DFT results

crystal & symmetry & system & experiment & theory & remark & result \\
\hline
Ga$_{4}$Co$_{2}$Mn & No. 166 & - & - & r2SCAN, for the best-conducting or the mean polarisation & above a zero of ε1 at 1.47 eV that is too damped to count & energy of the lowest plasmon for the best-conducting or the mean polarisation 16.03 eV \\
MgO & F-43m & - & MgO (rocksalt, Fm-3m): band gap = 7.5 eV (direct) & r2SCAN+rVV10 & - & computed band gap 4.31 eV \\
Sc$_{3}$As$_{2}$Te & No. 12 & - & - & r²SCAN & - & bulk modulus 83 GPa \\
Al$_{2}$GaP$_{3}$ & No. 9 & - & - & r2SCAN+rVV10 & - & density 2.95 g/cm³; energy above competing phases 3 meV/atom; cohesive energy 4.18 eV/atom \\
Ba$_{3}$P$_{2}$O$_{8}$ & No. 166 & - & - & r2SCAN+rVV10 & - & shear modulus 42 GPa; Young's modulus 108 GPa \\
Hg$_{8}$Pr$_{3}$ & No. 166 & - & - & r²SCAN & - & density 12.14 g/cm³; energy above competing phases 17 meV/atom; states at Fermi level 0.44 per eV per atom \\
ZrCu4Ag & F-43m & - & - & r²SCAN & - & formation energy -0.16 eV/atom \\
PdIn2S4 & I4/m & temperature: 300 & - & Boltzmann equation in PET-MAD, on a structure that the potential relaxed and DFT didn't & - & mean lattice thermal conductivity at 300 K by the Boltzmann equation in a learned potential 7.24 W/(m K); lattice thermal conductivity in its best direction at 300 K by the Boltzmann equation in a learned potential 7.64 W/(m K); lattice thermal conductivity in its worst direction at 300 K by the Boltzmann equation in a learned potential 7.05 W/(m K); ratio of the best direction's lattice thermal conductivity to the worst's at 300 K by the Boltzmann equation in a learned potential 1.08; mean lattice thermal conductivity with one isotope of each element at 300 K by the Boltzmann equation in a learned potential 7.32 W/(m K); mean width of the phonons, as a share of their frequency, at 300 K by the Boltzmann equation in a learned potential 1.09 % \\
InNiLi$_{2}$ & No. 216 & - & - & r2SCAN, for the best-conducting or the mean polarisation & - & energy of the lowest plasmon for the best-conducting or the mean polarisation 4.07 eV \\
stannite SnCdCu$_{2}$Se$_{4}$ & - & - & - & r²SCAN & - & shear modulus 22 GPa; Young's modulus 59 GPa \\
chalcopyrite SnZnP$_{2}$ & - & - & formation enthalpy = -86.6 kJ/mol & r2SCAN+rVV10 & - & formation energy -0.26 eV/atom \\
HgGa4As4Se & R3m & - & - & HSE & - & magnetic moment 0.00 μB/atom \\
FeSbO4 & Cmmm & - & - & r2SCAN+U & - & volume 11.1 Å³/atom \\
Tl$_{3}$O$_{4}$ & No. 227 & - & - & r²SCAN & - & shear modulus 27 GPa; Young's modulus 74 GPa \\
Bi$_{3}$LaTe$_{6}$(10-1) slab & No. 11 & - & - & r2SCAN+rVV10 & - & ionization potential 4.46 eV \\
ZrHf$_{2}$N$_{4}$ & No. 63 & - & - & an independent-particle absorption spectrum (r2SCAN, shifted to HSE06's gap) & - & computed height of the onset of absorption above the band gap 0.81 eV; birefringence at 589 nm 0.823; refractive index at 589 nm 3.42 \\
V$_{3}$BaO$_{8}$ & No. 11 & - & - & r²SCAN & - & magnetic moment 0.00 μB/atom \\
rocksaline MoMgN$_{2}$ & - & - & - & PBEsol, with HSE06's band energies & - & acoustic phonons' share of the electrons' resistance, to the nearest 5% 5 %; momentum relaxation time of electrons 52 fs; electron mobility from full matrix elements, along the best axis 250 cm²/(V s); size of the Seebeck coefficient with 10¹⁸ electrons per cm³, by that model 540 μV/K; electrons' density-of-states mass on HSE06's bands 2.77 mₑ; electron mobility in the basal plane, where the crystal is tetragonal, trigonal or hexagonal 250 cm²/(V s) \\
MoN2 & P-6m2 & - & - & r²SCAN & - & lattice thermal conductivity in its best direction at 300 K by the Boltzmann equation in r2SCAN 181.15 W/(m K) \\
SnCdNa$_{2}$S$_{4}$ & No. 82 & - & - & perturbation theory (r2SCAN) & - & electronic permittivity, as AMSET was given it 4.2 \\
AlCu$_{7}$ & No. 225 & - & - & r²SCAN & - & ratio of the second-greatest to the greatest of the three principal plasma energies 1; share of sunlight that a flat surface absorbs 21 %; transmittance of daylight through a film 10 nm thick 41 %; plasmonic quality −ε1/ε2 at 633 nm 1.78; reflectance at 633 nm 77 %; contrast of the reflectance between polarisations at 633 nm 0 points \\
Ga4GeTe3 & Pm-3m & - & - & Meep, on r2SCAN+rVV10 & - & wire-grid extinction ratio at 193 nm 14.4 dB; wire-grid transmittance at 193 nm 29 % \\
paramelaconite (Cu$_{4}$O$_{3}$) & - & - & - & r2SCAN+U with independent particles and r2SCAN+U's gap, where absorption reaches 1 per μm & by direct transitions alone, 0.32 eV above the indirect gap & photon energy at which absorption reaches 1 per μm 1.55 eV \\
Al$_{3}$CuMn$_{2}$ & No. 65 & - & - & r²SCAN & the magnetic order is undecided & largest atomic moment 3.09 μB; magnetisation 0.00 T; size of the spin polarisation at Fermi level 0.00 %; lead of parallel spins over the best other order -2 meV per magnetic atom \\